Calculated properties

When a freestanding (001)-oriented ZrO2 thin film 6 cation layers thick, cut from the ferroelectric orthorhombic Pca2_1 phase (polar axis c, 1×2 cell, with 1 × (F⁻ added on the positive face and O replaced by F on the negative face) per 53 Å² cell) is calculated with one-shot HSE06 on r²SCAN+rVV10 orbitals and geometries (remark: not checked against measurements; includes the effect of the field from its faces' net charge; rough, as the bare film leaves this phase), the reaction energy per pair of surface charges added to the bare film, consuming HF and releasing H2O (negative = favorable) is -1.540 eV.

We ran one-shot HSE06 on r²SCAN+rVV10 orbitals and geometries on a freestanding (001)-oriented HfO2 thin film 12 cation layers thick, cut from the ferroelectric orthorhombic Pca2_1 phase (polar axis c, with 1 × (F⁻ added on the positive face and O replaced by F on the negative face) per 26 Å² cell) (remark: not checked against measurements; rough, as the bare film leaves this phase) and found that its reaction energy per pair of surface charges added to the bare film, consuming HF and releasing H2O (negative = favorable) is -1.279 eV.

We ran r²SCAN+rVV10 on a free-standing (001) film of 6 cation layers cut from polar orthorhombic (Pca21) Hf0.5Zr0.5O2 (polar axis c, Hf and Zr in alternate planes, with 1 × (O replaced by 2 F) on each face per 26 Å² cell, faces named by its polarization as cut) (remark: not checked against measurements; the film left that phase as it relaxed, and what it became depends on the search; rough, as the bare film leaves this phase) and found that its formation energy of the F-substituted slab from the clean slab and HF with loss of H2O, per O replaced by 2 F (negative if favourable) is -2.817 eV.